At the r2SCAN level, Cu1 In1 La2 Se5 (space group #62) shows a largest eigenvalue of κ_lat (r2SCAN, phonon BTE, T = 300 K) of 1.37 W m⁻¹ K⁻¹.
At the r2SCAN+rVV10 level, Ge2 Te3 (space group #12) (temperature: 300, grain: 20) shows a largest eigenvalue of κ_lat (r2SCAN, phonon BTE, T = 300 K) of 0.68 W m⁻¹ K⁻¹, a Tr(κ_L)/3 of the isotopically pure material at room temperature (BTE, r2SCAN functional) of 0.57 W m⁻¹ K⁻¹, a 4-phonon to total scattering rate ratio for heat-carrying modes (phonon BTE, r2SCAN, 300 K) of 22.5 %, a phonon mean-free-path at a normalised accumulated thermal conductivity of 0.5 at room temperature (Peierls–Boltzmann equation, r²SCAN) of 3.8 nm, a κ_lat along the a axis at room temperature from the phonon Boltzmann equation in r2SCAN of 0.64 W m⁻¹ K⁻¹ and a b-axis κ_l at room temperature obtained by solving the BTE with the r²SCAN functional of 0.68 W m⁻¹ K⁻¹.
At the r2SCAN+rVV10 level, Al1 Na1 Te2 (space group #140) shows a largest eigenvalue of κ_lat (r2SCAN, phonon BTE, T = 300 K) of 1.98 W m⁻¹ K⁻¹.
According to r2SCAN, delafossite LuAgO2 (space group #166) has a largest eigenvalue of κ_lat (r2SCAN, phonon BTE, T = 300 K) of 14.58 W m⁻¹ K⁻¹ and an increase in κ_L from natural abundance to isotopically pure at room temperature in r2SCAN of 0.43 %.
At the r2SCAN+rVV10 level, LaHBr2 (space group P63/mmc) shows a largest eigenvalue of κ_lat (r2SCAN, phonon BTE, T = 300 K) of 8.90 W m⁻¹ K⁻¹.
According to r2SCAN, Ba6 Hf1 O8 (space group #225) has a largest eigenvalue of κ_lat (r2SCAN, phonon BTE, T = 300 K) of 1.85 W m⁻¹ K⁻¹.
According to r2SCAN, Cd2 Mg1 O3 (space group #36) has a largest eigenvalue of κ_lat (r2SCAN, phonon BTE, T = 300 K) of 11.26 W m⁻¹ K⁻¹.
According to r2SCAN, Al1 B1 Cu2 Se4 (space group #82) has a largest eigenvalue of κ_lat (r2SCAN, phonon BTE, T = 300 K) of 5.37 W m⁻¹ K⁻¹.
According to r2SCAN+rVV10, chalcopyrite CuGaTe2 (space group I-42d) (temperature: 300) has a largest eigenvalue of κ_lat (r2SCAN, phonon BTE, T = 300 K) of 13.21 W m⁻¹ K⁻¹, a Tr(κ_L)/3 of the isotopically pure material at room temperature (BTE, r2SCAN functional) of 13.47 W m⁻¹ K⁻¹, a 4-phonon to total scattering rate ratio for heat-carrying modes (phonon BTE, r2SCAN, 300 K) of 15.7 %, a phonon mean-free-path at a normalised accumulated thermal conductivity of 0.5 at room temperature (Peierls–Boltzmann equation, r²SCAN) of 204.3 nm, a κ_lat along the a axis at room temperature from the phonon Boltzmann equation in r2SCAN of 13.21 W m⁻¹ K⁻¹ and a b-axis κ_l at room temperature obtained by solving the BTE with the r²SCAN functional of 13.21 W m⁻¹ K⁻¹. In the lab, it shows a thermal conductivity of 0.064 W/(cm K) (chalcopyrite).
At the r2SCAN+rVV10 level, ordered CdGeAs1.5P0.5 (space group #5) shows a largest eigenvalue of κ_lat (r2SCAN, phonon BTE, T = 300 K) of 7.33 W m⁻¹ K⁻¹.
At the r2SCAN level, CdZn7O8 (space group P3m1) shows a largest eigenvalue of κ_lat (r2SCAN, phonon BTE, T = 300 K) of 16.34 W m⁻¹ K⁻¹.
According to r2SCAN, ordered In0.5Al0.5N (space group #33) has a largest eigenvalue of κ_lat (r2SCAN, phonon BTE, T = 300 K) of 53.87 W m⁻¹ K⁻¹.
At the r2SCAN+rVV10 level, Al1 Cu1 Se4 Zn2 (space group #121) shows a largest eigenvalue of κ_lat (r2SCAN, phonon BTE, T = 300 K) of 9.79 W m⁻¹ K⁻¹.
According to r2SCAN, Cu2CdSiTe2S2 (space group C2) has a largest eigenvalue of κ_lat (r2SCAN, phonon BTE, T = 300 K) of 3.90 W m⁻¹ K⁻¹.
According to r2SCAN, Ge1 Li8 O6 (space group #185) has a largest eigenvalue of κ_lat (r2SCAN, phonon BTE, T = 300 K) of 7.64 W m⁻¹ K⁻¹.
At the r2SCAN+rVV10 level, ZnSe2 (space group P-421m) (temperature: 300, grain: 20) shows a largest eigenvalue of κ_lat (r2SCAN, phonon BTE, T = 300 K) of 4.88 W m⁻¹ K⁻¹, a Tr(κ_L)/3 of the isotopically pure material at room temperature (BTE, r2SCAN functional) of 3.85 W m⁻¹ K⁻¹, a 4-phonon to total scattering rate ratio for heat-carrying modes (phonon BTE, r2SCAN, 300 K) of 11.3 %, a phonon mean-free-path at a normalised accumulated thermal conductivity of 0.5 at room temperature (Peierls–Boltzmann equation, r²SCAN) of 58.3 nm, a κ_lat along the a axis at room temperature from the phonon Boltzmann equation in r2SCAN of 4.88 W m⁻¹ K⁻¹ and a b-axis κ_l at room temperature obtained by solving the BTE with the r²SCAN functional of 4.88 W m⁻¹ K⁻¹.
At the r2SCAN level, B2 Ba1 Se6 (space group #64) shows a largest eigenvalue of κ_lat (r2SCAN, phonon BTE, T = 300 K) of 0.69 W m⁻¹ K⁻¹.
According to r2SCAN, Cd2 Mo1 O7 Se1 (space group #4) has a largest eigenvalue of κ_lat (r2SCAN, phonon BTE, T = 300 K) of 1.00 W m⁻¹ K⁻¹.
According to r2SCAN, huntite-type YAl3(BO3)4 (temperature: 300, grain: 20) has a largest eigenvalue of κ_lat (r2SCAN, phonon BTE, T = 300 K) of 11.24 W m⁻¹ K⁻¹, a Tr(κ_L)/3 of the isotopically pure material at room temperature (BTE, r2SCAN functional) of 10.64 W m⁻¹ K⁻¹, a 4-phonon to total scattering rate ratio for heat-carrying modes (phonon BTE, r2SCAN, 300 K) of 6.4 %, a phonon mean-free-path at a normalised accumulated thermal conductivity of 0.5 at room temperature (Peierls–Boltzmann equation, r²SCAN) of 20.3 nm, a κ_lat along the a axis at room temperature from the phonon Boltzmann equation in r2SCAN of 10.26 W m⁻¹ K⁻¹ and a b-axis κ_l at room temperature obtained by solving the BTE with the r²SCAN functional of 10.26 W m⁻¹ K⁻¹. In experiments on it, the thermal conductivity is 11.891 W/(m K) (single crystal, along a).
At the r2SCAN level, double perovskite Ba2InTaO6 shows a largest eigenvalue of κ_lat (r2SCAN, phonon BTE, T = 300 K) of 6.65 W m⁻¹ K⁻¹.
According to r2SCAN, hexagonal Y2O2S (space group #164) (temperature: 300) has a largest eigenvalue of κ_lat (r2SCAN, phonon BTE, T = 300 K) of 17.51 W m⁻¹ K⁻¹, a Tr(κ_L)/3 of the isotopically pure material at room temperature (BTE, r2SCAN functional) of 15.91 W m⁻¹ K⁻¹, a 4-phonon to total scattering rate ratio for heat-carrying modes (phonon BTE, r2SCAN, 300 K) of 3.5 %, a phonon mean-free-path at a normalised accumulated thermal conductivity of 0.5 at room temperature (Peierls–Boltzmann equation, r²SCAN) of 57.0 nm, a κ_lat along the a axis at room temperature from the phonon Boltzmann equation in r2SCAN of 17.51 W m⁻¹ K⁻¹ and a b-axis κ_l at room temperature obtained by solving the BTE with the r²SCAN functional of 17.51 W m⁻¹ K⁻¹.
At the r2SCAN+rVV10 level, CdAlSbSe (space group Pmn21) (temperature: 300) shows a largest eigenvalue of κ_lat (r2SCAN, phonon BTE, T = 300 K) of 7.58 W m⁻¹ K⁻¹, a Tr(κ_L)/3 of the isotopically pure material at room temperature (BTE, r2SCAN functional) of 6.21 W m⁻¹ K⁻¹, a 4-phonon to total scattering rate ratio for heat-carrying modes (phonon BTE, r2SCAN, 300 K) of 17.6 %, a phonon mean-free-path at a normalised accumulated thermal conductivity of 0.5 at room temperature (Peierls–Boltzmann equation, r²SCAN) of 154.3 nm, a κ_lat along the a axis at room temperature from the phonon Boltzmann equation in r2SCAN of 7.58 W m⁻¹ K⁻¹ and a b-axis κ_l at room temperature obtained by solving the BTE with the r²SCAN functional of 4.75 W m⁻¹ K⁻¹.
At the r2SCAN level, Ca3 Sn1 Te4 (space group #123) shows a largest eigenvalue of κ_lat (r2SCAN, phonon BTE, T = 300 K) of 2.65 W m⁻¹ K⁻¹.
According to r2SCAN, Ga1 P1 has a largest eigenvalue of κ_lat (r2SCAN, phonon BTE, T = 300 K) of 102.30 W m⁻¹ K⁻¹.